Calculated properties

Compound  Symmetry  Theory  Result
ZnAgYLa  P4mm  r²SCAN  spectral width of the hyperbolic regime 0.00 eV; absorptive part ε2 of the interband dielectric function averaged from 800 to 2500 nm 39
Sc2CF2  R-3m  r²SCAN+rVV10  11 component of the elastic stiffness tensor in Voigt notation 266 GPa; 12 component of the elastic stiffness tensor in Voigt notation 61.1 GPa; 13 component of the elastic stiffness tensor in Voigt notation 15.8 GPa; 33 component of the elastic stiffness tensor in Voigt notation 48.8 GPa; 44 component of the elastic stiffness tensor in Voigt notation 13.2 GPa; 14 component of the elastic stiffness tensor in Voigt notation -8.7 GPa